Computed values

amorphous SiO2 with 4.1×10¹⁴ OH/cm², bis(N,N'-diisopropylacetamidinato)cobalt adsorbed on a full inhibitor layer of (dimethylamino)trimethylsilane (bound by SiMe3(NMe2) + H* → SiC3H9* + C2H7N; 2.8 per nm²), surface cell area 1.45 nm², p = 10 Pa
functional: transition-state theory on HSE06-D3(BJ)//r2SCAN+rVV10
remark: not checked against measurements; one patch of a glass that a learned potential made; the slab has a lower form; with estimated vibrations
log10 θeq of the intact molecule at 250 °C, neglecting reactions: -8.6

amorphous HfO2 bearing 6.7 fluorine atoms per square nanometer, HfCl4 adsorbed on a full inhibitor layer of aniline (bound by aniline → aniline*; 3.3 per nm²), surface cell area 1.19 nm², p = 10 Pa
functional: transition-state theory on r2SCAN+rVV10
remark: not checked against measurements; one patch of a glass that a learned potential made; the slab has a lower form; with estimated vibrations
log10 θeq of the intact molecule at 250 °C, neglecting reactions: -8.2

clean (110) surface of tungsten, ZrCl4 adsorbed on a full inhibitor layer of butanethiol (bound by BuSH → C4H9S* + ½ H2; 6.1 per nm²), surface cell area 1.48 nm², p = 10 Pa
functional: transition-state theory on rev-vdW-DF2//r2SCAN+rVV10
remark: not checked against measurements; with estimated vibrations
log10 θeq of the intact molecule at 250 °C, neglecting reactions: -9.8

clean (0001) surface of ruthenium, HfCl4 adsorbed on a full inhibitor layer of imidazole (bound by imidazole → C3H3N2* + ½ H2; 4.4 per nm²), surface cell area 1.57 nm², p = 10 Pa
functional: transition-state theory on optB88-vdW//r2SCAN+rVV10
remark: not checked against measurements; with estimated vibrations
log10 θeq of the intact molecule at 250 °C, neglecting reactions: 0.0

TiN(111) capped by 1 ML O in the next-layer N positions, with one in three O bearing H, bis(ethylcyclopentadienyl)ruthenium adsorbed on a full inhibitor layer of 3-hexyne (bound by hexyne + H* → C6H11*; 3.1 per nm²), surface cell area 1.62 nm², p = 10 Pa
functional: transition-state theory on optB88-vdW//r2SCAN+rVV10
remark: not checked against measurements; with estimated vibrations
log10 θeq of the intact molecule at 250 °C, neglecting reactions: -7.3

clean (111) surface of copper, bis(cyclopentadienyl)dimethylhafnium adsorbed on a full inhibitor layer of aniline (bound by aniline → C6H6N* + ½ H2; 5.4 per nm²), surface cell area 1.48 nm², p = 10 Pa
functional: transition-state theory on rev-vdW-DF2//r2SCAN+rVV10
remark: not checked against measurements; with estimated vibrations
log10 θeq of the intact molecule at 250 °C, neglecting reactions: -10.5